Q: What does r2SCAN give for CsCl-type CdCa?
A: The density of states within about 0.2 eV of the Fermi energy is 0.599 states/eV per atom, the ⟨v_F⟩ is 7.875 10⁵ m/s, the direction-averaged Drude plasma frequency is 6.489 eV and the (ρλ)_avg over directions is 10.57 10⁻¹⁶ Ω m².

Q: What does PBEsol give for Tl [P63/mmc]?
A: The density of states within about 0.2 eV of the Fermi energy is 0.407 states/eV per atom, the ⟨v_F⟩ is 11.69 10⁵ m/s, the Voigt–Reuss–Hill shear modulus is 6.28 GPa, the Young's modulus E in the Hill approximation is 17.82 GPa, the C11 is 40.47 GPa and the C12 is 34.99 GPa.
Experiment gives it a shear modulus of 2.67 GPa, a Young's modulus of 8 GPa (hcp), a C11 of 40.8 GPa (hexagonal, single crystal, 298 K, adiabatic) and a C12 of 35.4 GPa (alpha, hcp, single crystal, 295 K, adiabatic).

Task: estimate the PBE result for B2 CuPd (remark: doubtful).
Answer: density of states within about 0.2 eV of the Fermi energy 0.678 states/eV per atom

Q: What does PBEsol give for HgNaF2 [R-3m]?
A: The density of states within about 0.2 eV of the Fermi energy is 0.259 states/eV per atom, the ⟨v_F⟩ is 3.627 10⁵ m/s, the C11 is 44.23 GPa, the C12 is 27.03 GPa, the C13 is 33.06 GPa and the C33 is 158.7 GPa.

Task: estimate the PBE result for TaZr2TiN4 [P4/mmm].
Answer: density of states within about 0.2 eV of the Fermi energy 0.400 states/eV per atom

Q: What does vdW-DF give for tungsten mononitride [P63/mmc] (same cell size and shape as NbN)?
A: The density of states within about 0.2 eV of the Fermi energy is 0.790 states/eV per atom and the ⟨v_F⟩ is 3.919 10⁵ m/s.

Task: estimate the r2SCAN result for Mo2Zr Laves phase.
Answer: density of states within about 0.2 eV of the Fermi energy 0.498 states/eV per atom

Task: estimate the r2SCAN result for B2 RuV ([001]–[110] shear strain: +1.8%).
Answer: density of states within about 0.2 eV of the Fermi energy 1.490 states/eV per atom, ⟨v_F⟩ 3.225 10⁵ m/s, direction-averaged Drude plasma frequency 5.985 eV, (ρλ)_avg over directions 5.150 10⁻¹⁶ Ω m², E_strained − E_unstrained 1.594 meV atom⁻¹ and shear stress τ 2.019 GPa